Calculated properties

Nb2MnFe3 (space group P63/mmc) | r2SCAN | site-resolved magnetic moment (Mn): 2.79 μB
Ba2Mg4Zn3Al (space group P-4m2) | r2SCAN | site-resolved magnetic moment (Ba): 0.04 μB